CaCuSb [P63/mmc], neutral point defect Vac(Ca), 24-atom cell, chemical potentials of the pure elements by PET-OMat-S (machine-learned potential) → defect formation enthalpy ΔH_f 2.85 eV
NbSn3S8, neutral point defect Vac(Sn) (site 2 of 2) in a sheet, 36-atom cell, chemical potentials of the pure elements by vdW-DF-cx (remark: doubtful: it includes the strain energy of another functional's geometry) → defect formation enthalpy ΔH_f 4.29 eV
NbVMo2 [Fm-3m], neutral point defect Mo(Nb), 32-atom cell, chemical potentials of the pure elements by PBEsol → defect formation enthalpy ΔH_f -0.05 eV
Sc3Ir2Zn [P4/mmm], neutral point defect Ir(Sc) (14-fold site), 24-atom cell, chemical potentials of the pure elements by r2SCAN+SOC (remark: doubtful: it includes the strain energy of another functional's geometry) → defect formation enthalpy ΔH_f 1.78 eV
Zr8C4O3 [C2/m], neutral point defect Vac(Zr) (next to 3 C and 2 O), 30-atom cell, chemical potentials of the pure elements by HSE06 (remark: doubtful: it includes the strain energy of another functional's geometry) → defect formation enthalpy ΔH_f 3.89 eV
MgCd3SeTe3 [Amm2], neutral point defect Vac(Te) (next to 3 Cd and 1 Mg), 32-atom cell, chemical potentials of the pure elements by PET-OMAD-S (machine-learned potential) → defect formation enthalpy ΔH_f 2.56 eV
CsBiO2 [C2/c], neutral point defect Cu(i), 32-atom cell, chemical potentials of the pure elements by HSE06 → defect formation enthalpy ΔH_f 1.84 eV
Zn3In2Ge3N8 [Cmm2], neutral point defect Vac(In) (site 1 of 2), 32-atom cell, chemical potentials of the pure elements by PBEsol (remark: doubtful: the cell, or its vacuum, may be too small for this result) → defect formation enthalpy ΔH_f 3.05 eV
Ti3CoS6 [R-3], neutral point defect Vac(Ti) (site 1 of 2), 30-atom cell, chemical potentials of the pure elements by r2SCAN (remark: doubtful: the cells may be in different spin or electronic states, so their differences needn't come from the stated change) → defect formation enthalpy ΔH_f 4.37 eV
Ge6S3SeTe2 [Pm], neutral point defect Vac(Se), 48-atom cell, chemical potentials of the pure elements by PET-OMat-S (machine-learned potential) → defect formation enthalpy ΔH_f 2.14 eV
YAlGe2O7 [C2], neutral O interstitial, 33-atom cell, from the pure elements by LAK (remark: doubtful: it includes the strain energy of another functional's geometry) → defect formation enthalpy ΔH_f 1.37 eV
Cd2Zn5Te7 [R3m], neutral Te vacancy (site 2 of 7), 42-atom cell, from the pure elements by TM (remark: doubtful: it includes the strain energy of another functional's geometry) → defect formation enthalpy ΔH_f 3.16 eV
Ba2LaCu5S6 [C2/m], neutral point defect Xe(i), 42-atom cell, chemical potentials of the pure elements by r2SCAN (remark: doubtful: it includes the strain energy of another functional's geometry) → defect formation enthalpy ΔH_f 5.99 eV
Mg6Ir [Cmcm], neutral point defect Ir(Mg) (next to 2 Ir and 7 Mg), 42-atom cell, Ir-rich growth conditions by PBEsol → defect formation enthalpy ΔH_f 0.61 eV
Ge3Si [Pmc21], neutral point defect Vac(Si), 32-atom cell, Ge-rich growth conditions by MS1 (remark: doubtful: it includes the strain energy of another functional's geometry) → defect formation enthalpy ΔH_f 3.07 eV
Sr8PtBi5 [I-4], neutral point defect Pt(i), 28-atom cell, chemical potentials of the pure elements by r2SCAN → defect formation enthalpy ΔH_f -0.52 eV
CaZnIn [Pnma], neutral point defect In(Zn), 24-atom cell, chemical potentials of the pure elements by PBEsol → defect formation enthalpy ΔH_f -0.15 eV
Sc3ZrO [Pm-3m], neutral point defect Sc(i), 35-atom cell, chemical potentials of the pure elements by WC (remark: doubtful: it includes the strain energy of another functional's geometry) → defect formation enthalpy ΔH_f 3.15 eV
HfZr4Ag [P4/mmm], neutral point defect Vac(Hf), 24-atom cell, chemical potentials of the pure elements by HSE06 (remark: doubtful: it includes the strain energy of another functional's geometry) → defect formation enthalpy ΔH_f 2.37 eV
MnPd9Ni2 [P4/mmm], neutral Mn-on-Ni antisite, 48-atom cell, from the pure elements by PET-OMat-S (machine-learned potential) → defect formation enthalpy ΔH_f -1.03 eV
PtSnTe [Pca21], neutral point defect Vac(Sn), 24-atom cell, chemical potentials of the pure elements by r2SCAN → defect formation enthalpy ΔH_f 3.15 eV
yttrium nickelate (YNiO3) [R-3c], neutral point defect Vac(Y), 40-atom cell, chemical potentials of the pure elements by PBEsol (remark: doubtful: the cell's symmetry or starting geometry may have kept it from a lower structure) → defect formation enthalpy ΔH_f 9.85 eV
Ti5In2Sb [I4/mmm], neutral point defect Sb(Ti) (next to 4 Sb and 8 Ti), 32-atom cell, chemical potentials of the pure elements by HSE06 (remark: doubtful: it includes the strain energy of another functional's geometry) → defect formation enthalpy ΔH_f 0.60 eV
ScZr2ZnN [P4/mmm], neutral point defect Vac(Zr), 30-atom cell, chemical potentials of the pure elements by PBEsol → defect formation enthalpy ΔH_f 2.52 eV
BaAu2GaAl [I-4m2], neutral point defect Al(Ba), 25-atom cell, chemical potentials of the pure elements by r2SCAN → defect formation enthalpy ΔH_f 2.90 eV
Cd4SSe2Te [Pma2], neutral point defect S(Se) (site 1 of 2), 32-atom cell, chemical potentials of the pure elements by r2SCAN → defect formation enthalpy ΔH_f -0.09 eV
AgCuNiSn [P21/m], neutral point defect Vac(Sn), 32-atom cell, chemical potentials of the pure elements by r2SCAN (remark: doubtful) → defect formation enthalpy ΔH_f 0.95 eV
BaNi4Au8 [I4/mmm], neutral B interstitial, 26-atom cell, from the pure elements by r2SCAN → defect formation enthalpy ΔH_f 0.80 eV
K2Pb2O3 [I213], neutral point defect O(i), 28-atom cell, chemical potentials of the pure elements by r2SCAN → defect formation enthalpy ΔH_f -0.18 eV
Ti3Nb3Si4 [Amm2], neutral Ti vacancy (6-fold site), 30-atom cell, from the pure elements by MACE-MPA-0 (machine-learned potential) → defect formation enthalpy ΔH_f 3.25 eV
TlHSnF6 [P1], neutral point defect Vac(Tl), 36-atom cell, chemical potentials of the pure elements by HSE06 (remark: doubtful: it includes the strain energy of another functional's geometry) → defect formation enthalpy ΔH_f 4.00 eV
Mg2Pt9Sn [P4/mmm], neutral point defect Vac(Pt) (site 1 of 4), 24-atom cell, chemical potentials of the pure elements by PBEsol → defect formation enthalpy ΔH_f 1.06 eV